DFT results

Within RPBE ΔSCF on r²SCAN+rVV10 geometries, a surface Mo atom (bonded to 10 Mo, and to 2 Cl of the adsorbate; 0.2 Å above the adsorbate-free surface's top heavy atom) beside the adsorbed product of the step WCl4* → WCl3* + Cl* (earlier: WCl5 dissociates at its bond to Cl) on bare (110)-oriented molybdenum surface (adsorbed at a surface density of 0.89 × 10¹⁴ per cm²) (remark: its lab check passed, but had no case like this; the product may have lower forms) is found to have a Mo 3d5/2 BE (vs. E$_F$, one-point calibration to experiment) of 227.90 eV and a Mo 3d5/2 core-level shift with respect to the substrate line of 0.00 eV.